DFT results

formula, symmetry, functional, result
PbNiIO6, "P312, trigonal", r²SCAN, first moment of the normalized lead partial phonon density of states 68 cm⁻¹; first moment of the normalized nickel partial phonon density of states 295 cm⁻¹; first moment of the normalized iodine partial phonon density of states 259 cm⁻¹; first moment of the normalized oxygen partial phonon density of states 435 cm⁻¹
Ni2Co3O8, "P-1, triclinic", r2SCAN+U, first moment of the normalized nickel partial phonon density of states 245 cm⁻¹; first moment of the normalized cobalt partial phonon density of states 348 cm⁻¹; first moment of the normalized oxygen partial phonon density of states 508 cm⁻¹
K2P2O5F2, "C2/c, monoclinic", r²SCAN, first moment of the normalized potassium partial phonon density of states 126 cm⁻¹; first moment of the normalized phosphorus partial phonon density of states 633 cm⁻¹; first moment of the normalized oxygen partial phonon density of states 499 cm⁻¹; first moment of the normalized fluorine partial phonon density of states 345 cm⁻¹
Ca(BH4)2, P42/m, r²SCAN, first moment of the normalized calcium partial phonon density of states 147 cm⁻¹; first moment of the normalized boron partial phonon density of states 573 cm⁻¹; first moment of the normalized hydrogen partial phonon density of states 1318 cm⁻¹
CoMnCr4S8, "F-43m, cubic", r²SCAN, first moment of the normalized cobalt partial phonon density of states 179 cm⁻¹; first moment of the normalized manganese partial phonon density of states 181 cm⁻¹; first moment of the normalized chromium partial phonon density of states 236 cm⁻¹; first moment of the normalized sulfur partial phonon density of states 272 cm⁻¹
IrF4, "Fdd2, orthorhombic", r²SCAN, first moment of the normalized iridium partial phonon density of states 186 cm⁻¹; first moment of the normalized fluorine partial phonon density of states 346 cm⁻¹
YNi4Si, "Cmmm, orthorhombic", r²SCAN, first moment of the normalized yttrium partial phonon density of states 142 cm⁻¹; first moment of the normalized nickel partial phonon density of states 195 cm⁻¹; first moment of the normalized silicon partial phonon density of states 304 cm⁻¹
Th6Mg23, "Fm-3m, cubic", r²SCAN, first moment of the normalized thorium partial phonon density of states 64 cm⁻¹; first moment of the normalized magnesium partial phonon density of states 196 cm⁻¹
pyrochlore Y2Ge2O7, "Fd-3m, cubic", r²SCAN, first moment of the normalized yttrium partial phonon density of states 188 cm⁻¹; first moment of the normalized germanium partial phonon density of states 278 cm⁻¹; first moment of the normalized oxygen partial phonon density of states 476 cm⁻¹
Ba2GaGeN, "P21/m, monoclinic", r2SCAN+rVV10, phonon band center 164 cm⁻¹; Debye temperature θ_D from the average phonon frequency 315 K; largest frequency gap in the phonon band structure 250 cm⁻¹; zero-point energy (ZPE) 30.5 meV per atom; c_v at 298 K 0.269 J/(g K)
L21 Ru2HfSn, -, r²SCAN, first moment of the normalized ruthenium partial phonon density of states 184 cm⁻¹; first moment of the normalized hafnium partial phonon density of states 139 cm⁻¹; first moment of the normalized tin partial phonon density of states 164 cm⁻¹
ZnIrTeO6, "P-31c, trigonal", r²SCAN, phonon band center 374 cm⁻¹; Debye temperature θ_D from the average phonon frequency 718 K; largest frequency gap in the phonon band structure 50 cm⁻¹; zero-point energy (ZPE) 69.6 meV per atom; c_v at 298 K 0.348 J/(g K)
CaCl2·6H2O, "P321, trigonal", r2SCAN+rVV10, first moment of the normalized calcium partial phonon density of states 200 cm⁻¹; first moment of the normalized oxygen partial phonon density of states 383 cm⁻¹; first moment of the normalized hydrogen partial phonon density of states 1652 cm⁻¹; first moment of the normalized chlorine partial phonon density of states 132 cm⁻¹
Ba2OsH6, "Fm-3m, cubic", r²SCAN, first moment of the normalized barium partial phonon density of states 92 cm⁻¹; first moment of the normalized osmium partial phonon density of states 118 cm⁻¹; first moment of the normalized hydrogen partial phonon density of states 1040 cm⁻¹
LaHfSbO6, "P-31c, trigonal", r²SCAN, first moment of the normalized lanthanum partial phonon density of states 117 cm⁻¹; first moment of the normalized hafnium partial phonon density of states 156 cm⁻¹; first moment of the normalized antimony partial phonon density of states 241 cm⁻¹; first moment of the normalized oxygen partial phonon density of states 435 cm⁻¹
BiInIrO6, "P-31c, trigonal", r²SCAN, first moment of the normalized bismuth partial phonon density of states 81 cm⁻¹; first moment of the normalized indium partial phonon density of states 163 cm⁻¹; first moment of the normalized iridium partial phonon density of states 193 cm⁻¹; first moment of the normalized oxygen partial phonon density of states 408 cm⁻¹